HISS gives interstitial O near the interface of amorphous Al2O3 on bixbyite In2O3(001) (0.0 Å into the amorphous Al2O3 from interface 2, bonded to 2 Al + 1 O at charge +2, bonded to 4 In at charge -2) (remark: one site in one model; a metastable level in HSE06; not converged with the cell's size; the same calculation in HSE06 missed its lab check) an E$_V$-referenced ε(+2/+1) of bixbyite In$_2$O$_3$ of 2.13 eV.